Computed values

formula; case; functional; total net Bader charge summed over the adsorbate atoms [e]; ΔWF on adsorption [eV]; harmonic ν_max of the adsorbate [1/cm]
H2O adsorbed on Rh(211) precovered with 1.7 (EtCp) per nm²; 1.78 nm² cell; rev-vdW-DF2; 0.00; 0.00; 3556